First-principles data

Crystal; Symmetry; Theory; Remark; Energy of formation [eV/atom]
Pt3YB2; P6/mmm; DFT (r2SCAN); -; -0.62
Hf6MoSi; Pm-3; MS-PBEl; -; -0.03
Ti2Pr2O5S2; I4/mmm; DFT (r2SCAN); doubtful: it includes the strain energy of another functional's geometry; -3.25
Ni2ZrBaSb2; R3m; DFT-LDA; -; -0.62